Simulation summary

crystal, symmetry, theory, result
Na2Sn3Cl8, "C2/m, no. 12", r2SCAN+rVV10 shifted to the HSE06 gap, index of refraction along b at a wavelength of 589 nm 2.06; principal refractive index at 589 nm (15° from a) 2.06; index of refraction at 589 nm for light polarized 17° from the c-axis 2.07
BaZn2Si2O7, "Cmcm, no. 63", r2SCAN shifted to the HSE06 gap, na(589 nm) 1.67; index of refraction along b at a wavelength of 589 nm 1.66; RI at 589 nm (along c) 1.70